Cu2MgSr (No. 59); DFT (r2SCAN); plasma frequency: 5.25 eV; rms Fermi velocity: 7.22 ×10⁵ m/s; resistivity times mean free path: 13.5 ×10⁻¹⁶ Ω m²; lowest plasma frequency: 3.27 eV; highest plasma frequency: 6.32 eV; resistivity times mean free path along best axis: 9.70 ×10⁻¹⁶ Ω m²
Hf5NiRu4 (No. 123); DFT (r2SCAN); net moment: 0.00 μB per atom
Cl8FeMn3 (No. 12); r2SCAN+U+rVV10; electron mass (along b): 1.6 m_e
Ga2InRh2 (No. 127); DFT (r2SCAN); field gradient Vzz (Rh): 2.50 ×10²¹ V/m²; field gradient's asymmetry (Rh): 0.42; field gradient Vzz (In): 24.5 ×10²¹ V/m²; field gradient's asymmetry (In): 0.00; quadrupole coupling size (In): 457 MHz; highest NQR line (In): 76.1 MHz
CdO6Pb2U (No. 14); DFT (r2SCAN); r2SCAN gap without the coupling: 1.91 eV
BOS (No. 1); r2SCAN+rVV10; mean Bader charge (B): 2.23 e; mean Bader charge (O): -1.63 e; mean Bader charge (S): -0.60 e
Ge2TaTi2 (No. 127); DFT (r2SCAN); energy of formation: -0.65 eV per atom
CeCo2P2 (No. 139); DFT (r2SCAN); mean Bader charge (Ce): 1.52 e; mean Bader charge (Co): 0.05 e; mean Bader charge (P): -0.81 e